Simulation summary

Task: estimate the r²SCAN result for the (110) surface of NiNbO4 [I41md] (9.3 Å film).
Answer: highest spin magnetic moment among all atomic sites 0.960 Bohr magnetons

Q: What does BEEF-vdW give for orthorhombic BaCu₃O₄ [Cmmm] (remark: doubtful: the run may have ended in a false, metastable or unconverged electronic or spin state)?
A: The highest spin magnetic moment among all atomic sites is 0.000 Bohr magnetons.